Compound; Symmetry; Method; Remark; Mean electron effective mass [m_e]
B5P2AsBi2; C2; r2SCAN; doubtful; 0.28
BaPbSe₂; R3̄m; r2SCAN; -; 0.26